Computed values

r²SCAN + spin-orbit coupling gives p-type carriers in triclinic C6H12CaO14P2 [P-1, no. 2] (remark: The holes are so heavy that they may hop rather than move in bands, which the calculation assumes) a thermopower S with 1e+18 carriers/cm³ at 600 K of 809 μV/K, a thermopower S with 1e+19 carriers/cm³ at 600 K of 610 μV/K, a thermopower S with 1e+20 carriers/cm³ at 600 K of 412 μV/K and a thermopower S with 1e+21 carriers/cm³ at 600 K of 208 μV/K.
r²SCAN predicts that tetragonal RuLaGe [P4/nmm, no. 129] has a one-dimensional rms displacement of La atoms at 298 K of 0.092 Å, a one-dimensional rms displacement of Ru atoms at 298 K of 0.084 Å and a one-dimensional rms displacement of Ge atoms at 298 K of 0.088 Å.
r²SCAN+rVV10 predicts that Ba2Hf3S8 [C2/m] (at 600 K) has a force from third-order IFCs as % of that from second-order IFCs at classical thermal displacements of 26, a percent of heat-carrying phonon scattering due to four-phonon processes of 11 and a coherence contribution to lattice thermal conductivity in percent of 15.
r²SCAN+rVV10 gives orthorhombic Y2CaSe4 [Imma, no. 74] (at 600 K) a median free path of the heat carriers of 18 nm, a thermal-conductivity-weighted median phonon group velocity of 2.2 km s⁻¹ and a median phonon scattering time for heat-carrying modes of 8.2 ps.